Simulation summary

isolated Sn adatom on Ni(111) at an A step (square microfacet) by RPBE → first-neighbour Ni distance at the step foot 2.61 Å, qB at the foot of the step 0.38 e, magnitude of the Hirshfeld-partitioned spin moment at the step foot 0.06 Bohr magnetons